Computed values

Mg₃P₂(112̄0) surface in P3̄m1, no. 164, t_film = 8.3 Å | SevenNet-0 (machine-learned potential) | surface energy 0.80 J/m²
Mo4S3Te4Se in Pm | LDA | electron effective mass 0.56 electron masses